Computed values

Q: What does PBE+U give for Co2CrO10Sr5 [Cm, #8]?
A: The energy of formation is -2.50 eV per atom.

Task: estimate the LDA+U result for ordered Hf0.5Ti0.5O2 [R-3m, #166].
Answer: mean electron mass 1.13 electron masses

Task: estimate the PBE result for C2HfSi [P3m1, #156].
Answer: hole mass (harmonic mean over directions) 0.816 m_e

Q: What does PBEsol give for InN3ScY [Imm2, #44] (+5.4% shear, axes [001] and [100])?
A: The mean distance to the nearest neighbour is 2.233 Å, the shortest distance from N to its first shell of neighbours is 2.189 Å and the longest distance from N to its first shell of neighbours is 2.614 Å.

Q: What does PBE0@PBE give for ZnSnO3 (zinc tin trioxide) [C2/m, #12] (at 6 GPa)?
A: The calculated band gap is 3.29 eV.
In the lab, ZnSnO3 (phase not stated) shows a band gap of 3.5 eV (1e+20 carriers per cm³).

Q: What does PBEsol give for zinc-blende indium monophosphide (+0.8% axial strain in the [001] direction)?
A: The energy relative to the unstrained cell is 0.291 meV/atom and the uniaxial stress, positive in tension is 0.463 GPa.

Q: What does RPBE give for MgZn13 [Fm-3c, #226]?
A: The density of states within about 0.4 eV of the Fermi level is 0.161 states/eV per atom.

Task: estimate the LDA result for a 2D form of BiSbSe4Sn.
Answer: ionization potential 5.78 eV

Q: What does PET-MAD-S 1.6 (machine-learned potential) give for C3Si7 [R3m]?
A: The lowest optical phonon at the zone centre (negative if imaginary) is 99.66 cm⁻¹.

Task: estimate the HSE06 result for Ba2O6PbZr [I4/m, #87].
Answer: calculated band gap 3.70 eV

Task: estimate the HSE06@PBE result for open-framework elemental silicon (Si24) (-3.6% [010] uniaxial strain, lateral dimensions fixed).
Answer: calculated band gap 0.81 eV
When unstrained Si (Si24, Cmcm) is measured, the band gap is 1.35 eV (quasi-direct).

Q: What does PBEsol give for Na3AsS4 (sodium tetrathioarsenate) [P-43m, #215]?
A: The Poisson's ratio (Hill average) is 0.344.

Q: What does MACE-MPA-0 (machine-learned potential) give for Al2HgSn [Cm] (remark: doubtful)?
A: The bulk modulus is 55 GPa.

Task: estimate the PBE result for AsCa6N2Sb [Fm-3m, #225].
Answer: volume 22.4 Å³ per atom

Task: estimate the r²SCAN result for MoO5Zr [I4mm, #107].
Answer: calculated smallest direct gap 1.240 eV

Task: estimate the PBE result for AuNdNiSi3 [P-6m2, #187].
Answer: net moment 0.55 μB per atom